Simulation summary

| Compound | Case | Theory | Remark | Result |
|---|---|---|---|---|
| (101) surface of α-cristobalite SiO2 with a single-silanol density of 4.9 nm⁻² | C atom (in a molecule with no bond to the surface; bonded to 3 H and C; one of 2 alike) of intact adsorbed acetone, at a coverage of 0.61/nm² | PBEsol ΔSCF on r2SCAN+rVV10 geometries | its lab check passed, but had no case like this | core-level C 1s binding energy (from the vacuum level of the adsorbate-free surface, calibrated to one measured line) 291.13 eV |
| hydroxylated (-111) face of monoclinic-phase HfO2 bearing 2.3 terminal and 2.3 bridging OH groups per square nanometer | C atom (in C8H11O2Si; bonded to H and 2 C; one of 5 alike) of the adsorbed product of the step O-H* + SiPh(OMe)3 → O-SiPh(OMe)2* + MeOH, at a coverage of 0.76/nm² | HSE06 ΔSCF on r2SCAN+rVV10 geometries | its lab check passed, but had no case like this; the product may have lower forms | core-level C 1s binding energy (from the vacuum level of the adsorbate-free surface, calibrated to one measured line) 289.60 eV |
| bare Ru(0001) | C atom (bonded to 2 H, N and C; one of 2 alike) of intact adsorbed trimethyl(pyrrolidino)silane, coverage 0.99 per nm² | PBEsol ΔSCF on r2SCAN+rVV10 geometries | its lab check passed, but had no case like this | core-level C 1s binding energy (from the Fermi level, calibrated to one measured line) 285.49 eV |
| (2×2) phase of fcc-site O on Ir(111) at 1/4 ML coverage | C atom (in C9H15Pt; bonded to 2 H and C, and to Ir of the surface) of the adsorbed product of the step Pt(MeCp)Me3 → C9H15Pt* + H* (Pt(MeCp)Me3 dissociates at a C-H bond of the ring's methyl), at a coverage of 0.98/nm² | RPBE ΔSCF on r2SCAN+rVV10 geometries | its lab check passed, but had no case like this; the product may have lower forms | core-level C 1s binding energy (from the Fermi level, calibrated to one measured line) 283.63 eV |